Calculated properties

formula & symmetry & theory & remark & volume [Å³/atom] \\
\hline
monoclinic mercury cadmium telluride Hg₃CdTe₄ & Pc & Stillinger-Weber (force field) & - & 33.8 \\
Ti6CrMnIr4 & Amm2 & PET-OMat-S (machine-learned potential) & - & 14.5 \\
cubic Li₈OS₃ & Pm3̄m & PBEsol & - & 13.2 \\
Na3LiNpO5 & Cm & PBEsol & - & 12.3 \\
orthorhombic zinc cadmium selenide Zn₃CdSe₄ & Amm2 & vdW-DF-cx & - & 26.0 \\
In2Ga2TeS3 & Fmm2 & MACE-MPA-0 (machine-learned potential) & - & 27.3 \\
hexagonal CmCl₃ & P6₃/m & PBEsol+U & - & 24.3 \\
orthorhombic calcium magnesium selenide Ca₂MgSe₃ & Immm & PBEsol & - & 23.6 \\
NaLa2TlSe4 & P2/m & WC & - & 30.0 \\
orthorhombic intermetallic TiTaCr & Imma & SevenNet-0 (machine-learned potential) & - & 15.5 \\
orthorhombic intermetallic FeNi₄Al₃ & Cmmm & PET-OMat-S (machine-learned potential) & not the ground state & 11.9 \\
RbMg4As3 & P4/mmm & r2SCAN & - & 26.1 \\
tetragonal intermetallic TaNb₂Mo₃ & P4/mmm & r2SCAN & - & 16.7 \\
orthorhombic gadolinium palladium germanide GdPd₂Ge₂ & Fmmm & SevenNet-0 (machine-learned potential) & - & 18.9 \\
monoclinic GeNSr₂Zn & P2₁/m & PET-OMat-S (machine-learned potential) & - & 23.8 \\
rhombohedral GeMn₆Si₃ & R3m & PET-OMat-S (machine-learned potential) & - & 13.1 \\
tetragonal intermetallic Zr₄NiCu & P4/mcc & PBEsol & - & 18.0 \\
tetragonal intermetallic Ti₂PdNi₂ & P4/mbm & PBEsol & - & 13.2 \\
Pd5AuInBi & Immm & r2SCAN & - & 17.0 \\
orthorhombic calcium lead molybdenum oxide CaPb₃Mo₂O₁₀ & Pmm2 & r²SCAN+rVV10 & - & 17.6 \\
monoclinic indium aluminum antimonide InAl₃Sb₄ & Cm & HSE06 & - & 30.7 \\
trigonal Br₆GeSbTl & P312 & HSE06 & - & 37.5 \\
orthorhombic intermetallic Au₂Ag₃ & Immm & r2SCAN & - & 17.4 \\
tetragonal intermetallic Rh₅AgIn₄ & P4/mmm & r2SCAN & - & 16.3 \\